A nearest-neighbor Si_{Al}–Ti_{Al} pair in AlN (aluminum nitride) (charge 0, spin 1, about C1 symmetry, nucleus: Al with 4 N at 1.84 to 1.90 Å, 3.16 Å from the atom with the most spin) was studied in PBEsol on HSE06 geometries (remark: the isotropic part lacks core polarization), where its isotropic ²⁷Al hyperfine coupling a equals 11.2 MHz and its axial ²⁷Al hyperfine coupling b (A∥ = a + 2b) equals 0.75 MHz.